Computed values

diamond(111), with one H on each top C atom, after replacing 9.1 H per nm² by F, 0.88 nm² cell | r2SCAN+rVV10 (remark: from a provisional projection) | bond-averaged F-C ICOHP for added F atoms with C coordination number 1 -11.35 eV | mean ICOBI per F–C bond, added F with 1 C neighbours 0.85